Simulation summary

Calculations on monoclinic P21/c HfO2 with 3.12% cation-site Ba doping and 1.56% of O sites vacant for charge compensation (polar-phase (001) in-plane lattice, ε∥ = +2%, this phase in its lowest-energy epitaxial orientation, single quasirandom Hf31BaO63 supercell) with r²SCAN+rVV10 yield an ECN(Ba) of 5.7, an average length of bonds to Ba of 2.526 Å, an ECN(Hf) of 6.6, an average length of bonds to Hf of 2.121 Å, an ECN(O) of 3.3 and an average length of bonds to O of 2.124 Å.